Calculated properties

Compound  System  Theory  Remark  Isotropic component of the ¹⁷⁷Hf hyperfine tensor [MHz]  ¹⁷⁷Hf dipolar HFC A_dip (A∥ = A_iso + 2A_dip) [MHz]
ferroelectric orthorhombic hafnium oxide  carbon-carbon pair (CO–CO), charge -1, spin 1/2, on the O site with 4 Hf at a mean 2.18 Å and the O site with 4 Hf at a mean 2.18 Å, about C1 symmetry, nucleus: Hf with 6 O at 2.03 to 2.86 Å and 2 C at 2.16 to 2.19 Å, 2.19 Å from the atom with the most spin  r2SCAN on HSE06 geometries  hardly checked against measurements for such a metal; the electron may be partly the host's own; the orbital term is left out, and may be large; the isotropic part lacks core polarization  -15.8  -0.71